First-principles data

According to r2SCAN molecular dynamics, the recoil ejection of Ga from the surface of bare In0.5Ga0.5As(110) slab (kick 50° from the outward normal at a random open azimuth to the Ga atom with 3 Ga-As bonds to the surface, 0.84 Å below the highest atom, 1.46 nm² cell at 0 K, single trajectory after a 11.49 eV recoil) has a force pulling the Ga back (at 14.27 fs) of 1.26 eV/Å, a force pulling the Ga back (at 29.9 fs) of 1.04 eV/Å, a force pulling the Ga back (at 44.45 fs) of 0.71 eV/Å, a force pulling the Ga back (at 61.23 fs) of 0.63 eV/Å, a force pulling the Ga back (at 80.24 fs) of 0.39 eV/Å and a force pulling the Ga back (at 97.58 fs) of 0.65 eV/Å.